[harmonic transition-state theory on rev-vdW-DF2] the reaction CH3CH2I* → C2H5* + I* on Mo(110) precovered with 1.8 CH2CHCHCH2 per nm², 1.12 nm² cell (remark: this method missed its lab check on clean surfaces' barriers; the layer has a lower arrangement that the search missed; the saddle is mainly another motion than the bond's breaking; further bonds break past the saddle): log10 of the forward rate constant in s⁻¹ (200 °C) = 11.4, log10 of the forward rate constant in s⁻¹ (300 °C) = 11.7, log10 of the forward rate constant in s⁻¹ (400 °C) = 11.8, log10 of the backward rate constant in s⁻¹ (300 °C, per site at unit coverages) = -6.2
[r2SCAN ΔSCF on r2SCAN+rVV10 geometries] amorphous SiO₂ with 4.1 OH groups/nm², Ge atom (in F2Ge; bonded to 2 F, and to 2 O of the surface) of the adsorbed product of the step O-H* + O-GeF3* → (O)2GeF2* + HF (earlier: GeF4 binds at O-H and loses F as HF), adsorbed at an areal density of 0.69/nm² (remark: its lab check passed, but had no case like this; one small patch, and a learned potential made the glass; the surface is metastable, as it has a lower form; a 3p hole stands in for the 3d one; the product may have lower forms): core-level Ge 3d5/2 binding energy (from the vacuum level of the adsorbate-free surface, calibrated to one measured line) = 39.43 eV
[DFT-r2SCAN] amorphous InGaZnO_x (In/Ga/Zn molar ratio 2/1/3), O atom (bonded to 1 Ga and 3 Zn; 3.39 Å from the defect) at an O vacancy (charge +2; the missing O was bonded to 2 In and 1 Zn; nearest metals In at 2.3 Å, In at 2.5 Å, Zn at 2.8 Å, Ga at 2.9 Å and Ga at 3.0 Å) (remark: such values missed their lab check; a learned potential made the glass): quadrupole coupling C_Q of ¹⁷O = -3.05 MHz, field-gradient asymmetry η = 0.88
[DFT-r2SCAN] ruthenium (P63/mmc, No. 194), Cu on one Ru site paired with F displaced from the center of a second, vacant Ru site, cell with 96 lattice sites, actual separation 2.23 Å, nominal site separation 2.65 Å, 2 bridging host atoms, F 2-fold coordinated to Ru: change in the relaxation volume on pairing = -0.2 Å³, largest displacement of a host atom = 0.05 Å, Bader charge of Cu = 0.16 e, shortest Cu-Ru distance = 2.59 Å, displacement of Cu off the lattice site = 0.13 Å, Bader charge of F = -0.70 e
[r2SCAN + one-dimensional multiphonon theory with HSE06 coupling] ZB GaAs, substitutional W on the Ga site (WGa), total magnetic moment 2 μB for q = +1 and 1 μB for q = 0 (remark: the spin is unsure; from an extrapolated curve; other routes probably dominate; such values missed their lab check badly, and real capture can be far faster): direct multiphonon capture cross-section at 300 K (electron capture at charge +1) = 1.4e-19 cm²
[RPBE//rev-vdW-DF2] the reaction NH3* → NH2* + H* on Rh(111) precovered with 1.3 hfac per nm², 1.57 nm² cell, hfac: hexafluoroacetylacetonate (remark: any barrier to entering the layer is left out): energy of the transition state relative to the gas-phase reactant = 0.72 eV
[r2SCAN on r2SCAN+rVV10 geometries] pristine Al(111), surface Al atom (bonded to H and 8 Al; 0.3 Å above the adsorbate-free surface's top heavy atom) beside the adsorbed product of the step SiH4 → SiH3* + H*, adsorbed at an areal density of 0.91/nm² (remark: the product may have lower forms): Bader charge of Al (ground state) = 0.84 e, Bader charge of Al (with the core hole, counting its charge) = -0.53 e
[HSE06 on r2SCAN geometries] substitutional Si_(1−x)Zn_x (Fd-3m, x = 3.12%, [Zn] = 1.5×10²¹ cm⁻³), regularly spaced neutral dopants, constrained to the pristine r2SCAN cell, no SO coupling (remark: this method missed its lab check): optical effective mass (undoped host with as many holes in rigid bands) = 0.430 m_e, unscreened plasma energy (undoped host with as many holes in rigid bands) = 3.15 eV
[r2SCAN on HSE06 geometries] ferroelectric orthorhombic HfO₂, complex formed by substitutional Al on the Hf site and substitutional Si on the Hf site (AlHf–SiHf), charge 0, spin 1/2, about C1 symmetry, nucleus: O with 1 Si at 1.67 Å and 2 Hf at 2.22 to 2.33 Å, 2.67 Å from the atom with the most spin (remark: a lower, rearranged state exists; the electron may be partly the host's own): net spin on the atom (in its Voronoi cell) = 0.018 electrons
[RPBE on r2SCAN geometries] TiSi₂ (Fddd), substitutional Cd on the Si site (CdSi) (remark: not checked against measurements): solution energy (against bulk Cd and bulk Si) = 2.28 eV
[DFT-r2SCAN] amorphous InGaZnO_x (In/Ga/Zn molar ratio 5/1/6), O atom (bonded to 4 Zn; 2.57 Å from the defect) at an O vacancy holding one H (charge -1; as H on metal; the missing O was bonded to 2 In and 2 Zn; nearest metals Zn at 2.0 Å, In at 2.0 Å, Zn at 2.2 Å, In at 2.4 Å and Zn at 3.1 Å) (remark: such values missed their lab check; a learned potential made the glass; it may ionize in a larger cell; metals trap two of the electrons, and in HSE06 such forms are almost never as stable as charge +1): quadrupole coupling C_Q of ¹⁷O = -2.25 MHz, field-gradient asymmetry η = 0.38
[a collision-limit estimate on r2SCAN-D4//PBE0-D3(BJ)] gas-phase reaction Mo(CO)5(PF3) → Mo(CO)4(PF3) + CO (remark: not checked against measurements): log10 of an upper bound on the high-pressure rate constant in s⁻¹ (200 °C) = -0.9, log10 of an upper bound on the high-pressure rate constant in s⁻¹ (300 °C) = 2.4, log10 of an upper bound on the high-pressure rate constant in s⁻¹ (400 °C) = 4.8